Simulation summary

Li2PtGa (F-43m) | r²SCAN | Pt d-projected density of states at the Fermi level 0.30 per eV per Pt atom
LiPtAl2 (Fm-3m, cubic) | r²SCAN | Pt d-projected density of states at the Fermi level 0.127 per eV per Pt atom